Simulation summary

HSEsol gives α-SnS a computed minimum direct band gap of 1.638 eV. In the lab, SnS (Pnma) shows a smallest direct gap of 1.3 eV (orthorhombic).
DD-RSH-CAM predicts that KLiSnS2 (C2/m) has a computed minimum direct band gap of 3.143 eV.